Compound; Symmetry; Theory; Result
Bi3SCl7; P3m1; r2SCAN+rVV10; formation energy from the elements -1.08 eV per atom
SmTm; Fd-3m; DFT-r2SCAN; "calculated density 8.37 g/cm^3; D(E_F) 1.43 per eV per atom"
CuS; P-6m2; DFT-r2SCAN; total magnetic moment per atom 0.00 μB per atom
Rb2ZrBr6; Fm-3m; r2SCAN+rVV10; "heavier-carrier mean m* 1.81 m₀; ratio of the larger to the smaller of the average electron and hole effective masses 1.23"